{"compound": "Mg2Cu3Au", "space_group": "R-3m", "method": "DFT (PBE)", "remark": "doubtful", "lowest zone-center optical phonon frequency (negative if imaginary) [cm^-1]": 69.90}